First-principles data

cubic OsSi (space group Pm-3m), 0.2 at.% excess Os
functional: RPBE + dilute-defect thermodynamics
remark: the same calculation in r2SCAN missed its lab check on diffusion in compounds; a lower path may exist
effective activation energy at 300 °C of diffusion by the divacancy, formation plus migration: 4.41 eV
effective activation energy at 300 °C of diffusion by the Os interstitial, formation plus migration: 7.58 eV